PBE0 run on Sn4S6SeTe (R3m), +5.4% shear strain between [11-20] and [0001] finished: computed minimum direct energy gap = 1.563 eV